Calculated properties

Compound  Space group  Case  Theory  Result
Hg2Zn2S3Te  Pm  Al substituting for Zn (site 2 of 4), 1 in 8  PET-OMAD-S (machine-learned potential)  ΔE_sub -0.36 eV
Ir3NiSi2 (iridium nickel silicide)  P-4m2  As_{Si}, substitution level 1/8  PBEsol  ΔE_sub 1.25 eV
BeTl2SiTe4  -  (100) film, about 8 Å thick (on the ordered crystal's own axes), with S for the outermost Te  HSE06  conduction band minimum below the vacuum level 4.89 eV
Au-In compound Au3In  Pmmn  (001) facet, t_film = 20.5 Å  r²SCAN+SOC  vacuum work function 4.66 eV